Task: estimate the DFT-r2SCAN result for Ga₃AlAs₃Sb in R3m.
Answer: lowest zone-center optical phonon frequency (negative if imaginary) 45.47 cm⁻¹, directionally averaged lattice thermal conductivity κ_L at room temperature 26.96 W/(m·K), in-plane (⊥ c) lattice thermal conductivity at room temperature 31.19 W/(m·K) and direction-averaged lattice contribution to the thermal conductivity at room temperature with every element isotopically pure 27.50 W/(m·K)

Task: estimate the DFT-r2SCAN result for CaIn₂TiO₆ in R3 (at 3 GPa).
Answer: cell volume per atom 12.2 A^3/atom